Calculated properties

Task: estimate the r2SCAN meta-GGA result for CsTcH<sub>2</sub>F<sub>8</sub> in P-1.
Answer: Cs 5p electron count per atom (filled states) 6.0, centroid of the occupied Cs 5p PDOS (E<sub>VBM</sub> = 0) -5.46 eV, Tc 4d electron count per atom (filled states) 4.2, centroid of the occupied Tc 4d PDOS (E<sub>VBM</sub> = 0) -4.54 eV, H 1s electron count per atom (filled states) 0.3 and centroid of the occupied H 1s PDOS (E<sub>VBM</sub> = 0) -7.10 eV

Task: estimate the r2SCAN+rVV10 result for C11H9N5O in P21.
Answer: average Bader charge of C 0.49 e, average Bader charge of H 0.15 e, average Bader charge of O -1.25 e and average Bader charge of N -1.10 e

Task: estimate the r2SCAN+rVV10 result for C<sub>18</sub>H<sub>17</sub>NO in P-1.
Answer: band-gap shift per unit pressure -75.0 meV/GPa, calculated dE_g/d ln V 0.93 eV, calculated slope of the minimum direct gap vs. ln(V/V<sub>0</sub>) 0.75 eV and bulk modulus (K) 12.4 GPa

Task: estimate the r2SCAN meta-GGA result for LaRh<sub>2</sub>AsP in P4/nmm.
Answer: ε<sub>1</sub> at 633 nm -0.79 and imaginary relative permittivity (2nk) at 633 nm 17

Task: estimate the r2SCAN+rVV10 result for GeAsTe<sub>2</sub> in Pmmm.
Answer: color coordinate L* 94, a* coordinate in CIELAB color space 1, b* (CIELAB color) 0.00 and C* value in CIELAB color space 1

Q: What does r2SCAN meta-GGA give for InCrSeF<sub>2</sub> in P4/mmm?
A: The reflectance (λ = 450 nm) is 15 %, the reflectance (λ = 550 nm) is 35 %, the reflectance (λ = 633 nm) is 52 % and the reflectance (λ = 650 nm) is 55 %.

Task: estimate the r2SCAN meta-GGA result for SrZnSn(PO4)2 in P-1.
Answer: formation energy -2.4 eV/atom

Q: What does r2SCAN meta-GGA give for Ca<sub>5</sub>Al<sub>2</sub>Bi in I4/mcm?
A: The magnetic moment at the Al site is 0.07 μ_B and the magnetic moment at the Bi site is 0.05 μ_B.

Q: What does r2SCAN+rVV10 give for C<sub>16</sub>H<sub>17</sub>BrN<sub>2</sub>O<sub>4</sub> in P-1?
A: The cell volume per atom is 10 Å³/atom.

Q: What does HSE06 hybrid DFT give for LaCu<sub>3</sub>Co<sub>4</sub>O<sub>12</sub> in Im-3?
A: The calculated minimum direct band gap is 2.15 eV and the calculated band gap with SOC is 2.11 eV.

Q: What does r2SCAN+U give for SrCeInCl<sub>6</sub> in P-31c?
A: The Ce–Cl nearest-neighbor distance is 2.78 angstrom, the Sr–Cl nearest-neighbor distance is 2.90 angstrom and the In–Cl nearest-neighbor distance is 3.21 angstrom.

Q: What does r2SCAN+U give for BiUTiO<sub>6</sub> in P-31c?
A: The μ<sub>0M</sub> is 0.092 T.

Q: What does r2SCAN meta-GGA give for epsilon-Ag<sub>2</sub>V<sub>4</sub>O<sub>11</sub> in C2/m?
A: The hole effective mass along b is 1.7 m₀ and the hole effective mass along the a axis is 1.8 m₀.

Task: estimate the r2SCAN meta-GGA result for AgPdF<sub>6</sub> in Cc.
Answer: Ag 4d electron count per atom (filled states) 9.3, centroid of the occupied Ag 4d PDOS (E<sub>VBM</sub> = 0) -2.28 eV, Pd 4d electron count per atom (filled states) 7.6, centroid of the occupied Pd 4d PDOS (E<sub>VBM</sub> = 0) -3.61 eV, F 2p electron count per atom (filled states) 5.5 and centroid of the occupied F 2p PDOS (E<sub>VBM</sub> = 0) -3.13 eV

Q: What does r2SCAN meta-GGA give for CuSeS in Pmn2<sub>1</sub>?
A: The reflectance (λ = 450 nm) is 31 %, the reflectance (λ = 550 nm) is 21 %, the reflectance (λ = 633 nm) is 20 % and the reflectance (λ = 650 nm) is 24 %.

Q: What does r2SCAN meta-GGA give for Pr<sub>2</sub>Co<sub>15</sub>Al<sub>2</sub> in R-3m?
A: The B<sub>0</sub> is 145 GPa.

Q: What does r2SCAN+rVV10 give for Rb<sub>4</sub>La<sub>3</sub>BiS<sub>8</sub> in R-3m?
A: The electron effective mass m* is 0.80 m₀.

Task: estimate the HSE06 hybrid DFT result for CaCuAs<sub>2</sub>O<sub>7</sub> in P2<sub>1</sub>/c.
Answer: calculated minimum direct band gap 4.43 eV

Task: estimate the r2SCAN meta-GGA result for NbRuB in P-62m.
Answer: net magnetization 0.0 μ_B/atom

Q: What does r2SCAN+U give for MgGaVO4 in P4122?
A: The E_above_hull is 0.0 meV/atom and the crystallographic density D<sub>x</sub> is 4.81 g cm⁻³.

Q: What does r2SCAN meta-GGA give for Pd2CuZn5 in I4/mmm?
A: The mean interband ε″ (800–2500 nm) is 22.

Q: What does r2SCAN meta-GGA give for LaCu2InSi in P4/nmm?
A: The La 5d PDOS at E<sub>F</sub> (states/eV/La atom) is 0.65, the La 4f PDOS at E<sub>F</sub> (states/eV/La atom) is 0.075, the Cu 3d PDOS at E<sub>F</sub> (states/eV/Cu atom) is 0.12, the In 5s PDOS at E<sub>F</sub> (states/eV/In atom) is 0.034, the In 5p PDOS at E<sub>F</sub> (states/eV/In atom) is 0.36 and the Si 3p PDOS at E<sub>F</sub> (states/eV/Si atom) is 0.35.

Q: What does r2SCAN meta-GGA give for Sc2FeRhGa4 in Amm2?
A: The Sc 3d electron count per atom (filled states) is 1.8, the E<sub>F</sub>-referenced center of mass of the occupied Sc 3d partial DOS is -1.93 eV, the Fe 3d electron count per atom (filled states) is 6.7, the E<sub>F</sub>-referenced center of mass of the occupied Fe 3d partial DOS is -2.56 eV, the Rh 4d electron count per atom (filled states) is 8.4 and the E<sub>F</sub>-referenced center of mass of the occupied Rh 4d partial DOS is -2.70 eV.

Q: What does r2SCAN meta-GGA give for Ba(PF<sub>6</sub>)Cl in R3m?
A: The P–F nearest-neighbor distance is 1.61 angstrom, the Ba–F nearest-neighbor distance is 2.73 angstrom and the Ba–Cl nearest-neighbor distance is 3.10 angstrom.